Simulation summary

Task: estimate the HSE06 result for the MnCr5Ta6 (001) surface (Immm) (19.4 Å slab) (remark: doubtful: it includes the strain energy of another functional's geometry).
Answer: specific surface energy 3.2 J m-2

Q: What does GGA-PBEsol give for the Ag2Ti (10-11) surface (P6/mmm) (4.5 Å slab)?
A: The specific surface energy is 1.4 J m-2.

Q: What does PET-OMat-S (machine-learned potential) give for the (11-20) surface of BaYZn2Ge2 (P-3m1) (6.4 Å film)?
A: The specific surface energy is 0.8 J m-2.

Task: estimate the PET-OMAD-S (machine-learned potential) result for the Ru5TaSi4 (110) surface (P4/mmm) (4.1 Å slab).
Answer: specific surface energy 2.1 J m-2